Computed values

Calculations on AuBaSi (#187) with DFT (r2SCAN) yield a main component V_zz of the EFG tensor at Au of 29.5 ×10²¹ V/m² and an Au-site field-gradient asymmetry parameter of 0.00.

With DFT (r2SCAN), we obtain for AuCoNb (#63) a main component V_zz of the EFG tensor at Au of -12.9 ×10²¹ V/m², an Au-site field-gradient asymmetry parameter of 0.05, a magnitude of C_Q(Au) of 171 MHz and a highest zero-field quadrupole resonance frequency of the Au nuclei of 85.4 MHz.

With DFT (r2SCAN), we obtain for Ca2GaPt2 (#71) a main component V_zz of the EFG tensor at Pt of -36.3 ×10²¹ V/m² and a Pt-site field-gradient asymmetry parameter of 0.73.

Calculations on AuPb4Rb3 (#59) with DFT (r2SCAN) yield a main component V_zz of the EFG tensor at Au of -38.1 ×10²¹ V/m², an Au-site field-gradient asymmetry parameter of 0.12, a magnitude of C_Q(Au) of 503 MHz and a highest zero-field quadrupole resonance frequency of the Au nuclei of 252 MHz.

With DFT (r2SCAN), we obtain for AuIn2Yb (#63) a main component V_zz of the EFG tensor at Au of 6.68 ×10²¹ V/m², an Au-site field-gradient asymmetry parameter of 0.35, a magnitude of C_Q(Au) of 88.3 MHz and a highest zero-field quadrupole resonance frequency of the Au nuclei of 45.0 MHz.

With DFT (r2SCAN), we obtain for Sr2CaLaIr (P4/mmm) a main component V_zz of the EFG tensor at Ir of 20.6 ×10²¹ V/m², an Ir-site field-gradient asymmetry parameter of 0.00, a magnitude of C_Q(Ir) of 405 MHz and a highest zero-field quadrupole resonance frequency of the Ir nuclei of 203 MHz.

With DFT (r2SCAN), we obtain for Sm3Os (Pnma) a main component V_zz of the EFG tensor at Os of 14.2 ×10²¹ V/m², an Os-site field-gradient asymmetry parameter of 0.28, a magnitude of C_Q(Os) of 294 MHz and a highest zero-field quadrupole resonance frequency of the Os nuclei of 149 MHz.

With DFT (r2SCAN), we obtain for AuCuSb2 (#38) a main component V_zz of the EFG tensor at Au of 15.8 ×10²¹ V/m² and an Au-site field-gradient asymmetry parameter of 0.01.